BaAg7Al (Imm2) by r²SCAN -> magnetic moment per atom 0.00 μ_B/atom